Computed values

Crystal; Symmetry; System; Functional; Remark; Electron affinity [eV]; expt.
alpha-plumbous oxide; -; 2D sheet, 2 layers; vdW-DF-C09; -; 2.3; -
TiO2-II; Pbcn; (010) surface, 8.4 Å film; GGA-PBE; -; 4.5; TiO2 (phase not stated): electron affinity = 4.1 eV (from conduction band minimum versus vacuum)
InGaPSb; P3m1; (11-20) surface, 4.3 Å film; GGA-PBE; -; 3.8; -
BiSbSe2Te; R3m, #160; 2D sheet, 1 layer; PBE+D3(BJ); -; 4.7; -
Rb3BrI2; P4/mmm; (110) surface, 12.1 Å film; HSE06@PBE; -; 1.4; -
InSb3Te6; Cm; sheet, 1 layer; PBE+D3(BJ); doubtful; 4.6; -
chalcopyrite BeSiAs2; I-42d; (110) surface, 11.3 Å film; HSE06@PBE; -; 4.5; -
ordered Mg0.25Cd0.75Te(11-20); R3m, #160; 4.6 Å film; GGA-PBEsol; -; 3.3; -
Sn2GeZnO4; Pm, #6; 2D sheet, 2 layers; vdW-DF-cx; doubtful; 2.9; -
ordered Sc0.5Al0.5N(11-20); R3m, #160; 9.8 Å film; BLYP; -; 2.1; -
ordered Sn0.5Ge0.5Sb2Te4; C2/m, #12; 2D sheet, 1 layer; GGA-PBE; -; 3.9; -
BaLa2Cl8(100); C2/m, #12; 4.2 Å film; PBE+D3(BJ); -; 3.3; -
ordered CuIn0.5Al0.5O2(010); C2/m, #12; 4.6 Å film; GGA-PBEsol; -; 4.3; -
lutetium sesquioxide; -; film, in (0001) orientation,, about 12 Å thick; HSE; -; 2.3; -
ordered PtSe0.25S1.75; -; 2D sheet; BLYP; doubtful; 4.5; -
dilanthanum trisulfide(010); Pnma, #62; 6.1 Å film; HSE06@PBE; -; 2.5; -
1T-stannic sulfide; -; 2D sheet, 2 layers; HSE; -; 5.0; SnS2 (P-3m1): electron affinity = 4.2 eV
wurtzite Si0.5Ge0.5(10-10); -; 13.5 Å film, hydrogen-capped; GGA-PBEsol; -; 3.7; -
InGaO3(0001); R-3, #148; 4.7 Å film; HSE06@PBE; -; 3.7; -
GaS; -; neutral S-on-Ga antisite in a sheet, 36-atom cell; HSE; doubtful; 5.7; -
alpha-quartz silicon(IV) oxide(0001); P3221, #154; 5.4 Å film; HSE06@PBE; -; 4.2; SiO2 (amorphous): electron affinity = 0.9 eV (298 K)
monoclinic yttrium orthoniobate(010); -; 5.5 Å film; GGA-PBEsol; -; 3.1; -
MoW2S6; -; sheet; HSE; -; 4.0; -
beta-gallium monoselenide; -; 2D sheet, 4 layers; optB86b-vdW; -; 4.3; GaSe (phase not stated): electron affinity = 3.35 eV
NaSnP(11-20); P63mc, #186; 3.8 Å film; r²SCAN; -; 3.1; -
AlBNAs(11-20); R3m, #160; 4.9 Å film; HSE06@PBE; doubtful: the step to a band edge, which was taken from another method's bands, may not hold here; 4.2; -
tungsten(IV) sulfide; -; neutral W vacancy in a sheet, 36-atom cell; HSE; -; 5.2; -
chalcopyrite zinc germanium diphosphide(110); I-42d, #122; 7.8 Å film; GGA-PBE; -; 4.6; ZnGeP2 (I-42d): electron affinity = 3.58 eV
Sn3SiS8; C2/m; sheet, 2 layers; r2SCAN+rVV10; -; 5.4; -
AlH3; Pnnm; (010) surface, 7.3 Å film; GGA-PBE; doubtful: the cells may differ in a second way, such as a distortion that only some of them made, so their differences needn't come from the stated change; 4.3; -
barium diselenide(010); C2/c, #15; 12.0 Å film; r²SCAN; -; 3.2; -
AgReO4; I41/a; (001) surface, 11.6 Å film; PBE0@PBE; -; 4.4; -